DFT results

| formula | space group | case | theory | remark | shortest distance from Si to the nearest Si [Å] | shortest distance from Si to the nearest Zr [Å] | shortest distance from Zr to the nearest Zr [Å] |
|---|---|---|---|---|---|---|---|
| Zr2Si | I4/mcm | vacancies created by randomly removing Zr atoms, 6.2 per 100 lattice sites, i.e. 9% of the Zr sublattice, ferromagnetic initialization | GGA-PBEsol | from only one cell; not fully relaxed; relaxed without spin | 2.55 | 2.68 | 2.87 |